DFT results

At the LDA level, the (010) surface of LuScAlN3 (space group Imm2) (9.0 Å film) shows an E_vac − E_CBM of 3.4 eV. At the PBE level, a sheet of ZrTe5 (remark: doubtful: the k-points may have missed a band edge, or a crossing of bands) shows an E_vac − E_CBM of 4.3 eV. According to PBEsol+D3, the (100) surface of KH2N (space group P42/ncm) (12.4 Å film) has an E_vac − E_CBM of 1.1 eV. When MgO (Fm-3m) is measured, the electron affinity is 1.2 eV. At the PBEsol level, the (10-10) h-MgO surface (15.1 Å thick layer) shows an E_vac − E_CBM of 2.2 eV. At the RPBE level, the (11-20) LuY2LaO6 surface (space group P3m1, No. 156) (5.5 Å thick layer) shows an E_vac − E_CBM of 0.6 eV. According to PBE, the (11-20) YNa3Cl6 surface (space group R-3, No. 148) (10.5 Å thick layer) has an E_vac − E_CBM of 2.6 eV. According to revPBE+D3(BJ), an atomically thin sheet of ordered InSe0.5S0.5 (space group P3m1, No. 156) (2 layers thick) has an E_vac − E_CBM of 4.2 eV. According to PBEsol, an atomically thin sheet of PtAsBr (space group P3m1, No. 156) (2 layers thick) (remark: doubtful) has an E_vac − E_CBM of 3.9 eV. At the PBE level, the (001) AlPO4 surface (space group P21, No. 4) (4.5 Å thick layer) shows an E_vac − E_CBM of 2.7 eV. At the PBE level, the (11-20) ordered HgS0.5Se0.5 surface (space group P3m1, No. 156) (8.5 Å thick layer) shows an E_vac − E_CBM of 4.6 eV. In experiments on BN (cubic, F-43m), the electron affinity is -0.3 eV. According to r2SCAN+rVV10, an atomically thin sheet of BN (space group P-6m2, No. 187) (1-layer) has an E_vac − E_CBM of 0.9 eV. At the PBE level, a sheet of HfS2 (space group P63mc) (1 layer) shows an E_vac − E_CBM of 5.3 eV. At the LDA level, the (100) HfGeO4 surface (space group Cmmm, No. 65) (6.5 Å thick layer) shows an E_vac − E_CBM of 6.6 eV. At the PBE+D3 level, the (11-20) CuPt-type In0.5Ga0.5P surface (8.0 Å thick layer) shows an E_vac − E_CBM of 4.0 eV. At the PBE level, a (10-10)-oriented film of GaAs (~10 Å thick, outermost As replaced by N) shows an E_vac − E_CBM of 4.7 eV. According to r2SCAN, the (10-10) surface of LiCl (space group P63mc) (3.4 Å film) has an E_vac − E_CBM of 1.2 eV. At the HSE06@PBE level, the (100) ordered Hf0.5Zr0.5O2 surface (space group Pmmn, No. 59) (3.6 Å thick layer) shows an E_vac − E_CBM of 1.9 eV. According to PBEsol, the (110) HfSr2SiO6 surface (space group Fm-3m, No. 225) (5.5 Å thick layer) has an E_vac − E_CBM of 3.2 eV. According to r2SCAN, the (11-20) Al2GaPAs2 surface (space group P3m1, No. 156) (7.9 Å thick layer) has an E_vac − E_CBM of 4.2 eV. According to PBEsol, the (001) alpha-PbO2-type GeO2 surface (4.8 Å thick layer) has an E_vac − E_CBM of 4.9 eV. At the rev-vdW-DF2 level, an atomically thin sheet of Sc2Ge2S5 (space group P-3m1, No. 164) (2 layers thick) shows an E_vac − E_CBM of 5.2 eV. According to PBEsol, the (101) Fe2BaP2 surface (space group I4/mmm, No. 139) (3.6 Å thick layer) (remark: doubtful) has an E_vac − E_CBM of 4.3 eV. According to PBEsol, the (11-20) surface of HgPbSTe (space group R3m) (4.8 Å film) has an E_vac − E_CBM of 3.5 eV. According to PBE+D3(BJ)+SOC, an atomically thin sheet of SnSSe (space group P-3m1, No. 164) (3 layers thick) (remark: doubtful) has an E_vac − E_CBM of 5.4 eV.